* the reaction Al(C2H5)(MeCp)* → Al(MeCp)* + C2H5* on Al-terminated D023-ZrAl3(110): harmonic transition-state theory on optB88-vdW//rev-vdW-DF2 (remark: the same calculation in rev-vdW-DF2 missed its lab check on barriers) log10(k_f/s⁻¹) at 200 °C 11.3, log10(k_f/s⁻¹) at 300 °C 11.6, log10(k_f/s⁻¹) at 400 °C 11.7, log10 of the reverse reaction rate per site in s⁻¹ at unit coverages and 300 °C 10.3
* amorphous HfO2 on amorphous InGaZn4O7, Zn atom (bonded to 1 H at 1.84 Å and 4 O at 2.01 to 2.18 Å; bonded to the added H; 0.2 Å into the amorphous InGaZn4O7 from the interface) at an O vacancy with added 2 H (charge +2; 1.4 Å into the amorphous InGaZn4O7 from the interface) in a stack: PBEsol ΔSCF on HSE06 geometries (remark: atoms' shifts narrowly missed their lab check; one small model of the interface; includes a wider rearrangement of the stack; atoms move off their sites) core-level shift (CLS) of Zn 2p from its mean binding energy inside the pristine (defect-free) amorphous InGaZn4O7 0.06 eV, Zn 2p initial-state shift with respect to the average binding energy in the interior of the amorphous InGaZn4O7 without the defect 0.17 eV, core-hole screening part of the zinc 2p XPS peak shift from the mean position inside the defect-free amorphous InGaZn4O7 layer -0.11 eV